With r2SCAN, we obtain for Zr5Ni2Ir in I4/mcm an optical absorption per unit volume of a small spherical particle in water between 400 and 700 nm of 13 μm²/μm³ and an optical absorption per unit volume of a small spherical particle in water between 700 and 1350 nm of 4.1 μm²/μm³.
Calculations on Co2O(PO4) in No. 141 with r2SCAN+U yield a resistivity–mean free path product along the worst axis of 128 ×10⁻¹⁶ Ω m².
Calculations on NaTl2YF6 in No. 12 with r2SCAN yield a formation energy of -3.12 eV/atom.
With r2SCAN+SOC, we obtain for CsLiHgF4 in No. 11 a r²SCAN energy gap with spin-orbit interaction of 3.06 eV.
With r2SCAN+rVV10, we obtain for Cs8Sb2S in No. 71 a 5p orbital population per Cs atom (occupied states) of 6.0, an occupied Cs 5p band center relative to the valence band maximum of -10.03 eV, a 5s orbital population per Sb atom (occupied states) of 1.8, an occupied Sb 5s band center relative to the valence band maximum of -7.16 eV, a 5p orbital population per Sb atom (occupied states) of 4.8 and an occupied Sb 5p band center relative to the valence band maximum of -0.40 eV.
Calculations on Co2CrIn Heusler alloy with r2SCAN yield a formation energy of 0.20 eV/atom.
With HSE06, we obtain for KSrScCl6 in No. 163 a calculated lowest direct bandgap of 5.80 eV and a calculated energy gap including spin-orbit interaction of 5.75 eV.
Calculations on Zr3V2Ga3 in No. 193 with r2SCAN yield a first-neighbor distance r(V–V) of 2.66 angstrom, a d_NN(V–Ga) of 2.75 angstrom and a d_NN(Zr–Ga) of 2.76 angstrom.
Calculations on CaPt2AlSn in P4/nmm with r2SCAN yield a 5p orbital population per Sn atom (occupied states) of 3.0 and a band center ε_5p − E_F of occupied Sn states of -3.61 eV.
Calculations on NaPmIn2I6 in No. 146 with r2SCAN+rVV10 (remark: 4f levels left out) yield an energy above hull (E_hull) of 54 meV atom⁻¹, a crystal density of 4.54 g/cc and an E_form (SOC) of -1.089 eV/atom.
With r2SCAN, we obtain for BaHf15O31 in No. 1 an electron m* (∥ a) of 2.5 m₀ and a m_e* at 2° from the (010) plane normal of 36 m₀.
Calculations on half-Heusler ZrRuSb with r2SCAN yield a modulus of rigidity of 49.4 GPa, a Young's modulus of elasticity of 133 GPa, a Poisson ratio of 0.35, a crystal density of 8.29 g/cc, a hydrostatic bulk modulus of 148 GPa and a universal elastic anisotropy index of 0.15.
Calculations on MgPtIn in P-62m with r2SCAN yield a 5d orbital population per Pt atom (occupied states) of 9.3, a band center ε_5d − E_F of occupied Pt states of -3.43 eV, a 5s orbital population per In atom (occupied states) of 1.4, a band center ε_5s − E_F of occupied In states of -5.82 eV, a 5p orbital population per In atom (occupied states) of 2.4 and a band center ε_5p − E_F of occupied In states of -3.49 eV.
With r2SCAN, we obtain for Ta6CrPt in No. 139 an optical absorption per unit volume of a small spherical particle in water between 400 and 700 nm of 14 μm²/μm³ and an optical absorption per unit volume of a small spherical particle in water between 700 and 1350 nm of 3.6 μm²/μm³.
With r2SCAN, we obtain for CaPdGa3 in No. 63 a zz component of the Ca electric-field-gradient tensor in its principal axis system of -1.16 ×10²¹ V/m², an asymmetry parameter of the electric field gradient at Ca of 0.34, an absolute value of eQV_zz/h at the calcium nucleus of 1.15 MHz, a highest zero-field quadrupole resonance frequency of the Ca nuclei of 0.243 MHz, a zz component of the Pd electric-field-gradient tensor in its principal axis system of 3.07 ×10²¹ V/m² and an asymmetry parameter of the electric field gradient at Pd of 0.41.
With r2SCAN+U shifted to the HSE06 gap, we obtain for Zn2NiWO6 in No. 14 a photon energy hν at the 1 per micron onset of direct absorption of 3.72 eV, a calculated offset of the absorption onset above the band gap of 0.12 eV, a photon energy hν at the 10 per micron onset of direct absorption of 4.08 eV, an α_dir(589 nm) of 0.00 per μm and a η_max of an ideal 0.5 μm thick solar cell (direct transitions only) of 0.5 %.
With r2SCAN+U, we obtain for CaCuMgF6 in No. 15 a VBM offset between the two spin channels of 0.55 eV and an opposite-spin CBM relative to the overall CBM of 2.98 eV.
Calculations on Sr6ZnIn5 in No. 65 with r2SCAN yield an optical absorption per unit volume of a small spherical particle in water between 400 and 700 nm of 29 μm²/μm³ and an optical absorption per unit volume of a small spherical particle in water between 700 and 1350 nm of 7.1 μm²/μm³.
Calculations on La3RhPd2Sn3 in No. 189 with r2SCAN yield an elastic stiffness constant C11 of 140 GPa, an elastic stiffness constant C12 of 55.3 GPa, an elastic stiffness constant C13 of 73.2 GPa, an elastic stiffness constant C33 of 151 GPa and an elastic stiffness constant C44 of 47.0 GPa.
With r2SCAN, we obtain for Sb-121 Moessbauer spectrometry of FrSbF6 in No. 148 a Sb IS vs. InSb of 9.95 mm/s, a quadrupolar coupling constant at the Sb nucleus of 0.51 mm/s, a zz component of the Sb electric-field-gradient tensor in its principal axis system of -1.17 ×10²¹ V/m² and an asymmetry parameter of the electric field gradient at Sb of 0.00.
With r2SCAN, we obtain for YCo2As2 in No. 139 a logarithmic volume derivative of the magnetic moment of 1.10 and a hydrostatic bulk modulus of 129 GPa.
With r2SCAN, we obtain for YTi4Ir5 in No. 123 a resistivity–mean free path product along the worst axis of 66.3 ×10⁻¹⁶ Ω m² and a spin polarization of the current of 11 %.
With r2SCAN+rVV10, we obtain for Gd2NBr3 in No. 2 an effective density of states in the valence band at 300 K of 2.3e+20 cm^-3, a ΔE to next VB (same spin) of 0.17 eV and a separation of the valence-band edges of the two spin channels of 0.07 eV.
Calculations on C6H13HgNO2Se in P21 with r2SCAN+rVV10 yield a formation energy of -0.27 eV/atom.
Calculations on KLaSiS4 in P21 with r2SCAN+rVV10 yield a bulk modulus of 25 GPa.
With r2SCAN+rVV10, we obtain for Ba2YbInSe5 in Cmc21 a DOS at the Fermi level (SOC included) of 0.52 per eV per atom.
With r2SCAN, we obtain for LiAlO2 in No. 141 a modulus of rigidity of 142 GPa, a Young's modulus of elasticity of 335 GPa, a Poisson ratio of 0.17, a crystal density of 3.53 g/cc, a hydrostatic bulk modulus of 167 GPa and a universal elastic anisotropy index of 0.67. As measured, it has a density of 3.51 g/cm³ (δ).
Calculations on BaHfAu2Ga2 in P-6m2 with r2SCAN yield a CIELAB lightness L* of 73, a CIELAB a* of 1, a CIELAB b* of -2 and a chroma in the CIE L*a*b* colour space of 2.
Calculations on Zr2Ti5Co2Rh in No. 127 with r2SCAN yield a 4d orbital population per Zr atom (occupied states) of 3.2, a band center ε_4d − E_F of occupied Zr states of -1.63 eV, a 3d orbital population per Ti atom (occupied states) of 2.9, a band center ε_3d − E_F of occupied Ti states of -1.80 eV, a 3d orbital population per Co atom (occupied states) of 7.9 and a band center ε_3d − E_F of occupied Co states of -2.29 eV.
Calculations on Mg2RhPt in No. 123 with r2SCAN yield a formation energy of -0.72 eV/atom.
Calculations on Sc4Ag in C2/m with r2SCAN yield a Drude plasma frequency of 2.60 eV, an RMS Fermi velocity of 2.38 ×10⁵ m/s, a ρ_0 × λ of 18.6 ×10⁻¹⁶ Ω m², a plasma frequency along the direction where it is lowest of 2.19 eV, a highest plasma frequency ω_p in any direction of 3.12 eV and a resistivity scaling figure of merit ρλ for the best axis of 13.5 ×10⁻¹⁶ Ω m².
Calculations on Ba3SrCo4O12 in No. 25 with r2SCAN+U yield an energy above hull (E_hull) of 11 meV atom⁻¹ and a crystal density of 5.95 g/cc.